Computed values

## Mn3Cu3Se8 in R-3m, magnetic ordering: UUD
HISS results
remark: doubtful: the result may owe much to the strain of another method's geometry
energy difference ΔE with respect to the FM-initialised solution: 104.7 meV per Mn atom